First-principles data

[RPA@r²SCAN] tetragonal NbV2Al (#139): V3Al–Nb3Al mixing energy (P4/mmm endmembers as reference) = 35.89 meV per atom